| Compound | Case | Theory | Remark | Result |
|---|---|---|---|---|
| amorphous In-Ga-Zn oxide (In:Ga:Zn = 5:1:6) | O atom (neighbours Ga at 1.95 Å (which has 4 O), Zn at 1.98 Å (4 O), In at 2.14 Å (5 O), In at 2.27 Å (6 O)), defect-free, quenched sample 6, 1 eV broadening, energy scale calibrated to ZnO's measured peak | r2SCAN with a full core hole | not checked against measurements; a learned potential made the glass | peak cross-section of the O K-edge absorption (1st of 4 peaks) 1.07 Mb; peak cross-section of the O K-edge absorption (2nd of 4 peaks) 0.93 Mb; peak cross-section of the O K-edge absorption (3rd of 4 peaks) 0.86 Mb; peak cross-section of the O K-edge absorption (4th of 4 peaks) 0.35 Mb |
| amorphous oxide of In and Zn in the atomic ratio 1:2 | O atom (neighbours Zn at 2.01 Å (which has 4 O), Zn at 2.01 Å (4 O), Zn at 2.04 Å (4 O), In at 2.21 Å (6 O)), defect-free, quenched sample 7, 1 eV broadening, energy scale calibrated to ZnO's measured peak | LAK with a full core hole on r2SCAN geometries | not checked against measurements; a learned potential made the glass | peak cross-section of the O K-edge absorption (the only peak) 1.21 Mb |
| a-InGaZnO (In:Ga:Zn = 1:1:2) | O atom (neighbours Zn at 1.90 Å (which has 4 O), Zn at 1.93 Å (4 O), In at 2.14 Å (5 O)), defect-free, quenched sample 5, 1 eV broadening, energy scale calibrated to ZnO's measured peak | r2SCAN with a full core hole | not checked against measurements; a learned potential made the glass | peak cross-section of the O K-edge absorption (1st of 3 peaks) 0.82 Mb; peak cross-section of the O K-edge absorption (2nd of 3 peaks) 0.95 Mb; peak cross-section of the O K-edge absorption (3rd of 3 peaks) 0.38 Mb |
| a-In$_{2}$O$_{3}$ | O atom (neighbours In at 2.15 Å (which has 5 O), In at 2.16 Å (6 O), In at 2.18 Å (6 O), In at 2.42 Å (5 O); 2.75 Å from the defect) at an O vacancy (charge 0; the missing O was bonded to 4 In; nearest metals In at 1.8 Å, In at 1.9 Å, In at 2.2 Å, In at 2.9 Å and In at 3.5 Å), 1 eV broadening, energy scale calibrated to ZnO's measured peak | r2SCAN with half a core hole | not checked against measurements; a learned potential made the glass; it may ionize in a larger cell | peak cross-section of the O K-edge absorption (1st of 2 peaks) 1.09 Mb; peak cross-section of the O K-edge absorption (2nd of 2 peaks) 1.02 Mb |
| a-InGaZnO (In:Ga:Zn = 3:2:1) | O atom (neighbours Ga at 1.96 Å (which has 5 O), Zn at 1.97 Å (4 O), Zn at 2.04 Å (5 O), In at 2.32 Å (6 O)), defect-free, quenched sample 3, 1 eV broadening, energy scale calibrated to ZnO's measured peak | r2SCAN with a full core hole | not checked against measurements; a learned potential made the glass | peak cross-section of the O K-edge absorption (1st of 3 peaks) 0.90 Mb; peak cross-section of the O K-edge absorption (2nd of 3 peaks) 0.94 Mb; peak cross-section of the O K-edge absorption (3rd of 3 peaks) 0.39 Mb |
| amorphous oxide of Ga and Zn in the atomic ratio 1:1 | O atom (neighbours Ga at 1.80 Å (which has 4 O), Zn at 1.98 Å (4 O), Ga at 2.02 Å (5 O)), defect-free, quenched sample 6, 1 eV broadening, energy scale calibrated to ZnO's measured peak | LAK with a full core hole on r2SCAN geometries | not checked against measurements; a learned potential made the glass | peak cross-section of the O K-edge absorption (1st of 3 peaks) 1.03 Mb; peak cross-section of the O K-edge absorption (2nd of 3 peaks) 0.70 Mb; peak cross-section of the O K-edge absorption (3rd of 3 peaks) 0.63 Mb |
| amorphous In-Ga-Zn oxide (In:Ga:Zn = 2:3:1) | O atom (of a hydroxyl; neighbours Ga at 1.91 Å (which has 4 O), In at 2.25 Å (5 O), Zn at 2.45 Å (5 O); H at 0.982 Å; 0.98 Å from the defect) at interstitial H (charge +1; as a hydroxyl; nearest metals Ga at 2.5 Å, In at 2.7 Å, In at 2.9 Å, Zn at 3.1 Å and Ga at 3.1 Å), 1 eV broadening, energy scale calibrated to ZnO's measured peak | r2SCAN with a full core hole | not checked against measurements; a learned potential made the glass | peak cross-section of the O K-edge absorption (the only peak) 1.50 Mb |
| amorphous InGaZnO4 of low density (5.24 g/cm³) | O atom (neighbours Ga at 2.05 Å (which has 5 O), In at 2.16 Å (5 O), In at 2.21 Å (4 O), In at 2.23 Å (5 O); 2.44 Å from the defect) at an O vacancy (charge 0; the missing O was bonded to 2 In and 1 Ga; nearest metals In at 2.4 Å, In at 2.5 Å, Ga at 3.1 Å, Ga at 3.4 Å and In at 3.5 Å), 1 eV broadening, energy scale calibrated to ZnO's measured peak | r2SCAN with a full core hole | not checked against measurements; a learned potential made the glass | peak cross-section of the O K-edge absorption (1st of 4 peaks) 1.15 Mb; peak cross-section of the O K-edge absorption (2nd of 4 peaks) 0.89 Mb; peak cross-section of the O K-edge absorption (3rd of 4 peaks) 0.48 Mb; peak cross-section of the O K-edge absorption (4th of 4 peaks) 0.37 Mb |
| amorphous oxide of Ga and Zn in the atomic ratio 2:1 | O atom (neighbours Ga at 1.86 Å (which has 4 O), Ga at 1.90 Å (4 O), Zn at 2.08 Å (4 O), Zn at 2.11 Å (4 O)), defect-free, quenched sample 2, 1 eV broadening, energy scale calibrated to ZnO's measured peak | LAK with a full core hole on r2SCAN geometries | not checked against measurements; a learned potential made the glass | peak cross-section of the O K-edge absorption (1st of 3 peaks) 1.43 Mb; peak cross-section of the O K-edge absorption (2nd of 3 peaks) 0.88 Mb; peak cross-section of the O K-edge absorption (3rd of 3 peaks) 0.46 Mb |
| amorphous oxide of Ga and Zn in the atomic ratio 1:2 | O atom (neighbours Ga at 1.83 Å (which has 4 O), Ga at 1.99 Å (5 O), Zn at 2.05 Å (4 O), Zn at 2.43 Å (5 O)), defect-free, quenched sample 6, 1 eV broadening, energy scale calibrated to ZnO's measured peak | LAK with a full core hole on r2SCAN geometries | not checked against measurements; a learned potential made the glass | peak cross-section of the O K-edge absorption (1st of 2 peaks) 1.06 Mb; peak cross-section of the O K-edge absorption (2nd of 2 peaks) 0.58 Mb |
| amorphous In-Ga-Zn oxide (In:Ga:Zn = 1:4:1) | O atom (neighbours Ga at 1.93 Å (which has 4 O), Ga at 1.94 Å (4 O), In at 2.33 Å (5 O), In at 2.41 Å (5 O); 2.8 Å from the defect) at an O vacancy (charge +2; the missing O was bonded to 3 Ga; nearest metals Ga at 1.7 Å, Ga at 2.3 Å, Ga at 2.3 Å, Ga at 3.4 Å and Ga at 3.6 Å), 1 eV broadening, energy scale calibrated to ZnO's measured peak | r2SCAN with a full core hole | not checked against measurements; a learned potential made the glass | peak cross-section of the O K-edge absorption (1st of 3 peaks) 1.46 Mb; peak cross-section of the O K-edge absorption (2nd of 3 peaks) 0.64 Mb; peak cross-section of the O K-edge absorption (3rd of 3 peaks) 0.37 Mb |
| amorphous oxide of Ga and Zn in the atomic ratio 5:1 | O atom (neighbours Ga at 1.90 Å (which has 4 O), Ga at 1.95 Å (5 O), Ga at 2.01 Å (5 O), Zn at 2.03 Å (5 O)), defect-free, quenched sample 1, 1 eV broadening, energy scale calibrated to ZnO's measured peak | r2SCAN with a full core hole | not checked against measurements; a learned potential made the glass | peak cross-section of the O K-edge absorption (1st of 3 peaks) 1.55 Mb; peak cross-section of the O K-edge absorption (2nd of 3 peaks) 1.03 Mb; peak cross-section of the O K-edge absorption (3rd of 3 peaks) 0.67 Mb |
| a-InGaZnO (In:Ga:Zn = 1:2:1) | O atom (neighbours Ga at 1.80 Å (which has 4 O), In at 2.09 Å (5 O), In at 2.25 Å (6 O)), defect-free, quenched sample 7, 1 eV broadening, energy scale calibrated to ZnO's measured peak | LAK with a full core hole on r2SCAN geometries | not checked against measurements; a learned potential made the glass | peak cross-section of the O K-edge absorption (1st of 2 peaks) 0.87 Mb; peak cross-section of the O K-edge absorption (2nd of 2 peaks) 1.06 Mb |
| amorphous In-Ga-Zn oxide (In:Ga:Zn = 1:3:2) | O atom (neighbours Ga at 1.87 Å (which has 4 O), Zn at 1.88 Å (3 O), In at 2.07 Å (5 O); 3.83 Å from the defect) at an O vacancy (charge 0; the missing O was bonded to 2 In, 1 Ga and 1 Zn; nearest metals In at 1.8 Å, Zn at 1.9 Å, In at 2.3 Å, Zn at 3.2 Å and Ga at 3.2 Å), 1 eV broadening, energy scale calibrated to ZnO's measured peak | LAK with a full core hole on r2SCAN geometries | not checked against measurements; a learned potential made the glass; includes a lasting rearrangement of the glass | peak cross-section of the O K-edge absorption (1st of 3 peaks) 0.99 Mb; peak cross-section of the O K-edge absorption (2nd of 3 peaks) 0.70 Mb; peak cross-section of the O K-edge absorption (3rd of 3 peaks) 0.46 Mb |
| a-InGaZnO (In:Ga:Zn = 2:2:1) | O atom (neighbours Ga at 1.85 Å (which has 4 O), Ga at 1.99 Å (6 O), In at 2.07 Å (6 O)), defect-free, quenched sample 7, rearranged to a lower form, 1 eV broadening, energy scale calibrated to ZnO's measured peak | r2SCAN with half a core hole | not checked against measurements; a learned potential made the glass | peak cross-section of the O K-edge absorption (1st of 4 peaks) 0.97 Mb; peak cross-section of the O K-edge absorption (2nd of 4 peaks) 0.91 Mb; peak cross-section of the O K-edge absorption (3rd of 4 peaks) 0.86 Mb; peak cross-section of the O K-edge absorption (4th of 4 peaks) 0.47 Mb |
| amorphous In-Ga-Zn oxide (In:Ga:Zn = 3:1:2) | O atom (neighbours Zn at 1.95 Å (which has 4 O), Zn at 2.07 Å (4 O), In at 2.18 Å (5 O), In at 2.22 Å (5 O)), defect-free, quenched sample 6, 1 eV broadening, energy scale calibrated to ZnO's measured peak | r2SCAN with half a core hole | not checked against measurements; a learned potential made the glass | peak cross-section of the O K-edge absorption (1st of 4 peaks) 0.80 Mb; peak cross-section of the O K-edge absorption (2nd of 4 peaks) 1.02 Mb; peak cross-section of the O K-edge absorption (3rd of 4 peaks) 0.98 Mb; peak cross-section of the O K-edge absorption (4th of 4 peaks) 0.48 Mb |
| amorphous oxide of In and Zn in the atomic ratio 1:3 | O atom (neighbours Zn at 1.92 Å (which has 4 O), Zn at 1.98 Å (4 O), In at 2.05 Å (6 O), In at 2.10 Å (5 O)), defect-free, quenched sample 5, 1 eV broadening, energy scale calibrated to ZnO's measured peak | r2SCAN with a full core hole | not checked against measurements; a learned potential made the glass | peak cross-section of the O K-edge absorption (1st of 3 peaks) 0.92 Mb; peak cross-section of the O K-edge absorption (2nd of 3 peaks) 0.82 Mb; peak cross-section of the O K-edge absorption (3rd of 3 peaks) 0.40 Mb |
| amorphous oxide of Ga and Zn in the atomic ratio 1:5 | O atom (neighbours Zn at 1.87 Å (which has 4 O), Zn at 1.89 Å (4 O), Zn at 1.90 Å (4 O)), defect-free, quenched sample 3, 1 eV broadening, energy scale calibrated to ZnO's measured peak | r2SCAN with half a core hole | not checked against measurements; a learned potential made the glass | peak cross-section of the O K-edge absorption (1st of 3 peaks) 1.23 Mb; peak cross-section of the O K-edge absorption (2nd of 3 peaks) 0.53 Mb; peak cross-section of the O K-edge absorption (3rd of 3 peaks) 0.54 Mb |
| amorphous oxide of In and Ga in the atomic ratio 2:1 | O atom (neighbours Ga at 1.82 Å (which has 4 O), In at 2.04 Å (5 O), In at 2.19 Å (6 O)), defect-free, quenched sample 4, 1 eV broadening, energy scale calibrated to ZnO's measured peak | r2SCAN with half a core hole | not checked against measurements; a learned potential made the glass | peak cross-section of the O K-edge absorption (1st of 4 peaks) 1.03 Mb; peak cross-section of the O K-edge absorption (2nd of 4 peaks) 0.93 Mb; peak cross-section of the O K-edge absorption (3rd of 4 peaks) 1.01 Mb; peak cross-section of the O K-edge absorption (4th of 4 peaks) 0.43 Mb |
| amorphous oxide of In and Ga in the atomic ratio 1:5 | O atom (neighbours Ga at 1.84 Å (which has 4 O), Ga at 1.89 Å (4 O), Ga at 1.95 Å (5 O); 2.71 Å from the defect) at an O vacancy (charge 0; the missing O was bonded to 3 Ga; nearest metals Ga at 1.5 Å, Ga at 1.8 Å, Ga at 2.4 Å, Ga at 2.9 Å and In at 3.6 Å), 1 eV broadening, energy scale calibrated to ZnO's measured peak | r2SCAN with half a core hole | not checked against measurements; a learned potential made the glass | peak cross-section of the O K-edge absorption (the only peak) 1.51 Mb |
| amorphous In-Ga oxide (In:Ga = 1:2) | O atom (neighbours Ga at 1.86 Å (which has 4 O), Ga at 2.12 Å (5 O), In at 2.18 Å (6 O), In at 2.20 Å (6 O)), defect-free, quenched sample 1, 1 eV broadening, energy scale calibrated to ZnO's measured peak | r2SCAN with half a core hole | not checked against measurements; a learned potential made the glass | peak cross-section of the O K-edge absorption (1st of 3 peaks) 1.43 Mb; peak cross-section of the O K-edge absorption (2nd of 3 peaks) 0.89 Mb; peak cross-section of the O K-edge absorption (3rd of 3 peaks) 0.62 Mb |
| a-InGaZnO (In:Ga:Zn = 2:1:1) | O atom (neighbours Ga at 1.83 Å (which has 4 O), Ga at 1.95 Å (5 O), In at 2.16 Å (6 O)), defect-free, quenched sample 8, 1 eV broadening, energy scale calibrated to ZnO's measured peak | LAK with a full core hole on r2SCAN geometries | not checked against measurements; a learned potential made the glass | peak cross-section of the O K-edge absorption (1st of 3 peaks) 0.80 Mb; peak cross-section of the O K-edge absorption (2nd of 3 peaks) 0.90 Mb; peak cross-section of the O K-edge absorption (3rd of 3 peaks) 0.35 Mb |
| amorphous In-Zn oxide (In:Zn = 5:1) | O atom (neighbours In at 2.08 Å (which has 6 O), In at 2.09 Å (5 O), Zn at 2.15 Å (5 O), Zn at 2.36 Å (5 O)), defect-free, quenched sample 3, 1 eV broadening, energy scale calibrated to ZnO's measured peak | LAK with a full core hole on r2SCAN geometries | not checked against measurements; a learned potential made the glass | peak cross-section of the O K-edge absorption (1st of 3 peaks) 0.85 Mb; peak cross-section of the O K-edge absorption (2nd of 3 peaks) 0.86 Mb; peak cross-section of the O K-edge absorption (3rd of 3 peaks) 0.42 Mb |
| amorphous oxide of In and Ga in the atomic ratio 3:1 | O atom (neighbours Ga at 1.86 Å (which has 4 O), In at 2.14 Å (6 O), In at 2.32 Å (6 O), In at 2.39 Å (6 O)), defect-free, quenched sample 7, 1 eV broadening, energy scale calibrated to ZnO's measured peak | r2SCAN with half a core hole | not checked against measurements; a learned potential made the glass | peak cross-section of the O K-edge absorption (1st of 2 peaks) 1.34 Mb; peak cross-section of the O K-edge absorption (2nd of 2 peaks) 1.17 Mb |
| amorphous oxide of In and Zn in the atomic ratio 2:1 | O atom (neighbours In at 2.18 Å (which has 6 O), In at 2.18 Å (5 O), In at 2.19 Å (6 O), In at 2.30 Å (6 O)), defect-free, quenched sample 1, 1 eV broadening, energy scale calibrated to ZnO's measured peak | LAK with a full core hole on r2SCAN geometries | not checked against measurements; a learned potential made the glass | peak cross-section of the O K-edge absorption (1st of 2 peaks) 1.47 Mb; peak cross-section of the O K-edge absorption (2nd of 2 peaks) 0.60 Mb |
| amorphous oxide of In and Zn in the atomic ratio 1:5 | mean spectrum of 8 random O atoms, defect-free, quenched sample 6, 1 eV broadening, energy scale calibrated to ZnO's measured peak | r2SCAN with half a core hole | not checked against measurements; a learned potential made the glass | peak cross-section of the O K-edge absorption (1st of 2 peaks) 0.91 Mb; peak cross-section of the O K-edge absorption (2nd of 2 peaks) 0.83 Mb |